First-principles data

When tetragonal yttrium tetraboride(101) surface in P4/mbm (3.5 Å film) is calculated with HSE12s, the calculated band gap is 0.00 eV. When bulk YB4 (tetragonal, P4/mbm) is measured, the band gap is 0 eV (a metal, no gap). When tetragonal Rh5Mo4W in P4/mmm is calculated with r2SCAN, the lattice constant a is 2.730 Å and the lattice constant c is 19.49 Å. We ran optPBE-vdW on monoclinic Cu2MgSiS2TeSe in Cm and found that its bulk modulus is 58 GPa. When rhombohedral Cu3Ni2Ru2(11-20) surface in R3m (5.1 Å film) is calculated with PET-OMat-S (machine-learned potential), the surface energy is 2.10 J/m². We ran PBEsol on a (10-10) film of Fe6Co5Ni (about 10 Å thick ({211} on the underlying cubic axes), with Ru for the outermost Fe) (remark: doubtful: the cells may differ in a second way, such as a distortion that only some of them made, so their differences needn't come from the stated change) and found that its work function is 4.61 eV. When tetragonal MoSc2O6(001) surface in P4_2/mnm (18.5 Å film) is calculated with HSE06, the mean distance to the nearest neighbour is 1.927 Å, the distance between the film's outermost nuclei is 16.75 Å and the shortest distance between two atoms is 1.829 Å. When tetragonal zinc diarsenide in P4_32_12 is calculated with r2SCAN+D3(BJ)-ATM, the energy of formation is -0.20 eV per atom. When ZnAs2 (P21/c) is measured, the formation enthalpy is -41.8 kJ/mol (single crystal, 298.15 K). We ran r2SCAN+SOC on substitutional Cd on the Ge site in β-molybdenum digermanide in I4/mmm (1 in 18) and found that its substitution energy is 1.46 eV. When tetragonal Ag4Au5Ge(101) surface in P4/mmm (11.4 Å film) is calculated with r2SCAN, the calculated band gap is 0.00 eV. When a neutral Sc-on-Sn antisite defect in tetragonal SnScMg2 in P4/mmm (32-atom cell, from the pure elements) is calculated with HSE06 (remark: doubtful: it includes the strain energy of another functional's geometry), the defect formation energy is 2.69 eV. We ran vdW-DF3-opt1 on tetragonal barium molybdate in I4_1/amd and found that its calculated widest gap near the Fermi level is 3.855 eV and its calculated gap between filled and empty levels is 3.855 eV. In the lab, BaMoO4 (scheelite, I41/a) shows an optical gap of 4.5 eV (powder, ball-milled 5 h at 500 rpm, crystallite size 24 nm, UV-Vis absorption). We ran PBEsol on trigonal TaTiN in P3m1 and found that its elastic constant C33 is 462.4 GPa, its elastic constant C44 is 119.1 GPa and its Poisson's ratio (Hill average) is 0.274. We ran HSE06 on substitutional Cd on the Zn site in tetragonal ZnHg4Se5 in I-4m2 (1 in 5) and found that its calculated gap between filled and empty levels is 0.146 eV. We ran r2SCAN on the (010) surface of TiSiO4 in Cmmm (6.3 Å film) and found that its electron affinity is 6.21 eV. When monoclinic Y6C3Se2 in C2/m is calculated with PBEsol, the density of states within about 0.4 eV of the Fermi level is 0.402 states/eV per atom. We ran vdW-DF3-opt1 on trigonal BeBaPH(11-20) surface in P3m1 (13.9 Å film) (remark: doubtful: it includes the strain energy of another functional's geometry) and found that its surface energy is 0.75 J/m².